Computed values

Al2Mn in Pnma, orthorhombic; r2SCAN + spin-orbit coupling; orbital moment of Mn for a-axis magnetisation: 0.021 Bohr magnetons; orbital moment μ_L of Mn for b-axis magnetisation: 0.020 Bohr magnetons
Sr2Pt2Sn in Immm; r2SCAN meta-GGA; EFG tensor eigenvalue V_zz for Pt: 28.8 ×10²¹ V/m²; η_Q(Pt): 0.85
Be2Ho2O7Si in P-421m, tetragonal; r2SCAN meta-GGA; largest linear electro-optic coefficient: 0.21 pm/V; largest product of the cubed refractive index and the Pockels coefficient: 1.32 pm/V; max. EO figure of merit n³r/ε_r (ε_r parallel to the field): 0.12 pm/V
monolayer GaSe stacked on monolayer Bi2Se3; HSE06 with a spin-orbit shift; calculated energy gap of the bottom layer: 0.792 eV; calculated energy gap of the top layer: 2.983 eV
FeRh4 in C2/m, monoclinic; r2SCAN + spin-orbit coupling; magneto-crystalline anisotropy energy density K_MCA: 0.43 MJ/m³; E_MCA: 0.18 meV per magnetic atom
Ti2Ni2AlBi in I-42d, Ti vacancy; HSE06 hybrid DFT; trap level E_t − E_v (-3/-4): 0.60 eV; trap depth E_c − E_t (-3/-4): 0.06 eV
pyrochlore La2Hf2O7 in Fd-3m, Nb on Hf's site; r2SCAN with HSE06 band edges; trap level E_t − E_v (-2/-3): 5.01 eV; trap depth E_c − E_t (-2/-3): 0.97 eV
Ge2LiPt2Y in P-3m1, trigonal; r2SCAN meta-GGA; EFG tensor eigenvalue V_zz for Pt: 18.9 ×10²¹ V/m²; η_Q(Pt): 0.00